Task: estimate the r2SCAN result for Zr3RuCu2 (P4/mmm).
Answer: net moment 0.18 μB per atom